Calculated properties

r2SCAN meta-GGA predicts that Ti<sub>4</sub>ON(201) surface (P2/m, No. 10) has a surface energy of 2.14 J/m2.